crystal & symmetry & case & method & remark & result \\
\hline
rock-salt MgSe & - & - & vdW-DF-cx & - & polycrystalline Poisson's ratio ν (Hill average) 0.208; isotropic aggregate V$_P$ 5.427 km/s; transverse elastic wave velocity in the polycrystal 3.294 km/s; Debye temperature (elastic) 393.1 K \\
Ta$_4$Mo$_3$ intermetallic & R$\bar{3}$m & neutral Mo-on-Ta antisite defect (site 1 of 2), 28 atoms/cell & DFT-r2SCAN & doubtful: the result may have an error that comes from the set-up or the analysis & average outward movement of the atoms coordinating the defect site -0.012 angstrom \\